Crystal, Symmetry, System, Functional, Remark, Result, lab value
K₂MnCl₄Br₂, I4/mmm, "(1 0 1) surface, 5.7 Å slab", PET-OMat-S (machine-learned potential), -, surface energy 0.04 J/m², -
LaPd₃Ge, Imma, -, DFT-PBEsol, -, density of states within about 0.4 eV of the Fermi level 0.515 states/eV per atom; shear modulus (Hill average) 29.12 GPa; Young's modulus (Hill average) 79.51 GPa; Poisson's ratio (Hill average) 0.365; longitudinal speed of sound in a polycrystal 3.888 km/s; transverse speed of sound in a polycrystal 1.792 km/s, -
B20 CoSi, P2₁3, "point defect Ti_Co, site fraction 1/16", SevenNet-0 (machine-learned potential), -, substitution energy 0.58 eV, -
Ta₅Mo₄Pt, P4/mmm, "(1 1 0) surface, 4.6 Å slab", DFT-r2SCAN, -, surface energy 2.69 J/m², -
Ca₃Mg₇Ag₄, C2/m, "point defect Zn_Mg (site 4 of 4), site fraction 1/21", DFT-r2SCAN, -, substitution energy -0.03 eV, -
WMoSe₃Te, P6̄m2, -, DFT (LDA), -, calculated widest gap near the Fermi level 0.592 eV; calculated gap between filled and empty levels 0.592 eV, -
IrRh₃, Pmmm, "(1 1 0) surface, 4.4 Å slab", DFT (LDA), doubtful: it includes the strain energy of another functional's geometry, surface energy 2.70 J/m², -
SrY2Sn9, P4/mmm, "neutral Sn vacancy (site 4 of 4), 24-atom cell, from the pure elements", DFT (LDA), doubtful: it includes the strain energy of another functional's geometry, defect formation energy 1.06 eV, -
Ti₅CrN₆, C2/m, "(0 1 0) surface, 13.3 Å slab", DFT-PBEsol, not the ground state, density of states within about 0.2 eV of the Fermi level 0.519 states/eV per atom; spin polarisation near the Fermi level 16.94 %; largest spin moment on one atom 1.819 μB, -
Sr₂Ta₂O₇, C2/m, "(1 1 0) surface, 5.6 Å slab", GW (G₀W₀@r²SCAN), -, calculated band gap 6.58 eV, bulk Sr2Ta2O7 (Cmcm): band gap = 4.6 eV (powder)
Cu₂CdSiSSe₃, Cm, "(0 1 0) surface, 8.0 Å slab", DFT-HSE06, -, calculated band gap 2.27 eV, -
TaW₃S₇Te, P1, "point defect I_S (site 3 of 7), site fraction 1/14", rVV10, -, density of states within about 0.4 eV of the Fermi level 0.207 states/eV per atom, -